Simulation summary

When ZrHfS₃Se (space group Pm) ([001] axis strained uniaxially by -1%) is calculated with r²SCAN+D3(BJ), the strain energy is 0.960 meV/atom and the uniaxial stress σ (positive in tension) is -1.328 GPa.